formula	symmetry	functional	result
Mg₂ScGe	P4/mmm, tetragonal	DFT (PBEsol)	stiffness matrix element C13 29.39 GPa; stiffness matrix element C33 113.9 GPa; stiffness matrix element C44 56.70 GPa; isotropically averaged Drude plasma energy 4.753 eV; intraband plasma frequency ω_p (E ∥ ab) 4.983 eV; bare c-axis plasma frequency ω_p,c 4.258 eV
TaNi₆Si₄	P6̄m2, hexagonal	hybrid DFT (HSE06)	theoretical bandgap 0.0 eV
IrPb	Cmcm, orthorhombic	AM05	theoretical bandgap 0.0 eV
TaNb2	Cmmm	DFT (PBEsol)	N(E) within ~0.2 eV of E_F 1.442 states/eV per atom; Hill shear modulus 46.59 GPa; Hill-averaged Young's modulus 129.3 GPa; isotropically averaged Drude plasma energy 8.234 eV; direction-averaged ρλ 4.463 10⁻¹⁶ Ω m²; Poisson's ratio from the Hill-averaged bulk and shear moduli 0.387